Simulation summary

According to CCSD(T)//PBE0-D3(BJ), the gas-phase reaction IrBr4 → IrBr3 + Br (remark: not checked against measurements; a ground state's spin is unsure; the program warned about an electronic state) has a BDE at 298 K of 205.1 kJ mol⁻¹.
At the HSE06 ΔSCF on r²SCAN+rVV10 geometries level, a C atom (bonded to N and 2 C; C-N 1.35 Å, C-C 1.40 to 1.41 Å) of intact adsorbed benzotriazole on hydroxylated m-HfO₂(-111) slab with 2.3 singly coordinated and 2.3 bridge-bonded OH groups per nm² of surface (coverage = 0.76/nm2) (remark: not checked against measurements) shows a core-level C 1s binding-energy shift (relative to C bonded to N and 2 C in gaseous benzotriazole, 1.36, 1.39 and 1.41 Å from its heavy neighbours) of -0.43 eV.